[RPBE] a 4-atom Au cluster on Ru(0001), with a full layer of H in fcc hollows, unreacted with the surface (remark: the same calculation in r2SCAN+rVV10 missed its lab check): energy of the heaped or upright form less the flat-lying form = -0.77 eV
[HSE06+D3(BJ)//r2SCAN+rVV10] W_6 cluster on monolayer MoS2, unreacted with the surface (remark: the same calculation in r2SCAN+rVV10 missed its lab check; rests on an intact structure that is metastable against reacting with the surface): energy of the heaped or upright form less the flat-lying form = -2.90 eV
[rev-vdW-DF2] a 3-atom Sn cluster on α-cristobalite SiO2(101) with 4.9 F per nm², unreacted with the surface (remark: the same calculation in r2SCAN+rVV10 missed its lab check): energy of the heaped or upright form less the flat-lying form = 0.03 eV
[GGA-PBEsol] In_4 cluster on monolayer WSe2, unreacted with the surface (remark: the same calculation in r2SCAN+rVV10 missed its lab check): energy of the heaped or upright form less the flat-lying form = 0.59 eV
[rev-vdW-DF2] Rh_3 cluster on fluorinated α-Al2O3(0001) (15.3 bridging F/nm²), unreacted with the surface (remark: the same calculation in r2SCAN+rVV10 missed its lab check; the flat form may be barely stable, or a saddle): energy of the heaped or upright form less the flat-lying form = -0.04 eV
[r2SCAN+rVV10] a 5-atom Al cluster on θ-TaN(0001), with a full layer of NH in the places of the next N, unreacted with the surface (remark: this method missed its lab check; the program warned about an electronic state; the slab's magnetism may be an artefact; an idealized termination; the flat form isn't level): energy of the heaped or upright form less the flat-lying form = -2.30 eV
[GGA-PBEsol] Ti_3/Gr, unreacted with the surface (remark: the same calculation in r2SCAN+rVV10 missed its lab check): energy of the heaped or upright form less the flat-lying form = 1.22 eV
[GGA-PBEsol] 2-atom rhodium cluster supported on β-Si3N4(10-10) bearing 4.5 NH2 and 4.5 NH per square nanometre, unreacted with the surface (remark: the same calculation in r2SCAN+rVV10 missed its lab check; may include a change of the surface itself; an atom lies within the surface): energy of the heaped or upright form less the flat-lying form = -0.36 eV
[r2SCAN+rVV10] Pt_3 cluster on the clean AlN(10-10) surface, unreacted with the surface (remark: this method missed its lab check): energy of the heaped or upright form less the flat-lying form = 0.86 eV
[RPBE] Au_3 cluster on the clean TiC(100) surface, unreacted with the surface (remark: the same calculation in r2SCAN+rVV10 missed its lab check): energy of the heaped or upright form less the flat-lying form = -0.87 eV
[RPBE] Au_3 cluster on the clean TiN(100) surface, unreacted with the surface (remark: the same calculation in r2SCAN+rVV10 missed its lab check): energy of the heaped or upright form less the flat-lying form = 0.73 eV
[RPBE] Ru_5 cluster on the clean ZrN(100) surface, unreacted with the surface (remark: the same calculation in r2SCAN+rVV10 missed its lab check; the program warned about an electronic state): energy of the heaped or upright form less the flat-lying form = -1.02 eV